Calculated properties

crystal & space group & case & theory & remark & result \\
\hline
bare Si(100) in the p(2×2) buckled-dimer reconstruction & - & N atom (in C12H29N3Ta; bonded to 2 C and Ta; one of 2 alike) of reacted Ta(NtBu)(NEt2)3 (split into C12H29N3Ta (on Si) and C4H10N (on Si)), surface coverage 0.42 nm⁻² & r²SCAN ΔSCF on r²SCAN+rVV10 geometries & not checked against measurements; other products may be lower & ΔBE(N 1s) relative to N coordinated to 2 C and one Ta in gaseous Ta(NtBu)(NEt2)3 0.83 eV; initial-state part of the N 1s shift (relative to N bonded to 2 C and Ta in gaseous Ta(NtBu)(NEt2)3) 2.38 eV; final-state (screening) part of the N 1s shift (relative to N bonded to 2 C and Ta in gaseous Ta(NtBu)(NEt2)3) -1.55 eV \\
zinc-blende ZnS(110), with one H2S for each top Zn, a third of them split into SH and H & - & band of the S-H stretch of weakly hydrogen-bonded SH2 bonded to Zn (the lower in wavenumber of 2 such; one mode per cell) at the reacting site after the step S-H* + MoO2Cl2 → S-MoO2Cl* + HCl, 1.2 nm² cell & DFT (PBEsol) & not checked against measurements; the product may have lower forms & IR intensity per cell with the field normal to the surface 49 km/mol \\
amorphous 4:1:1 indium-gallium-zinc oxide & - & O atom (bonded to 3 In; 3.93 Å from the defect) at an O vacancy (charge 0; the missing O was bonded to 3 In; nearest metals In at 1.5 Å, In at 2.3 Å, In at 2.8 Å, In at 3.8 Å and In at 3.9 Å) & DFT (r2SCAN) & not checked against measurements; a learned potential made the glass; includes a lasting rearrangement of the glass; with the core hole its sign may differ & O 1s XPS binding energy shift (initial-state approximation) referenced to the mean of all O sites in the defect-free film -0.31 eV; initial-state O 1s core-level binding energy shift relative to the same atom in the defect-free structure 0.10 eV \\
hydrogenated amorphous silicon, with 10% H (modelled as H12Si108) & - & reaction Si-Si + CH3OH → Si-OCH3 + H-Si of one molecule with one Si-Si bond, at one 2.38 Å bond picked as typical, with the attacked Si bonded to 4 Si, and the leaving Si to 4 Si at angles of 96°, 110° and 131° to the bond & r²SCAN+rVV10 & barely checked against measurements; a learned potential made the glass; other bonds change too; probably about 0.2 eV too low, to judge by coupled cluster on molecules; the highest of 2 saddles & E$_{act}$ with respect to the molecule's most favorable state next to the bond 2.97 eV \\
Hf$_{0.5}$Zr$_{0.5}$O$_{2}$:(Sr,Ta) in the polar Pca2₁ phase, on 6.25% and 12.5% of cation sites respectively & - & cell relaxed to zero stress, single Hf$_{13}$Zr$_{13}$Ta$_{4}$Sr$_{2}$O$_{64}$ SQS, all units switched together through Pbcm, oxygen penetrating the cation planes & HSE06 on r²SCAN+rVV10 geometries & not checked against measurements & polarisation switching barrier 173.4 meV per formula unit \\
gaseous HfCp(NMe2)3 & - & name: (cyclopentadienyl)tris(dimethylamido)hafnium & binary-encounter-Bethe (BEB) theory on G0W0 levels//ωB97X-D3(BJ) & not checked against measurements & total electron-impact ionization cross section at 8 eV 0.148 Å²; total electron-impact ionization cross section at 10 eV 1.69 Å²; total electron-impact ionization cross section at 12 eV 3.84 Å²; total electron-impact ionization cross section at 15 eV 8.38 Å²; total electron-impact ionization cross section at 20 eV 18.0 Å²; total electron-impact ionization cross section at 30 eV 31.6 Å² \\
dissociation of adsorbed Rh(cod)(Cp) into adsorbed Rh(cyclo[CCHCHCHCH])(cod) and adsorbed H on Rh(100) & - & cod: 1,5-cyclooctadiene & r²SCAN+rVV10//rev-vdW-DF2 & this method puts whole depositions too far uphill; an adsorbate's ring lies on the surface, and has nearly left its metal & reaction energy at infinite separation of the adsorbed species -2.53 eV \\
ordered Hf$_{0.5}$Zr$_{0.5}$O$_{2}$ & No. 7 & Co substituting for Hf (CoHf), polar orthorhombic phase, Hf and Zr in alternate (001) planes, charge 0, spin 5/2, about C1 symmetry, nucleus: Zr with 7 O at 2.05 to 2.29 Å, 3.65 Å from the atom with the most spin & PBEsol on HSE06 geometries & hardly checked against measurements for such a metal; a lower, rearranged state exists; the isotropic part is numerically unsure by about 3 MHz; the isotropic part lacks core polarization & isotropic component of the ⁹¹Zr hyperfine tensor -2.45 MHz \\